Calculated properties

We ran r2SCAN meta-GGA on N_i in rhombohedral perovskite LaAlO3 (remark: the spin is unsure; a lower state may be missing) and found that its m_loc(N), q = 0, PAW-sphere projection is 0.43 μ_B.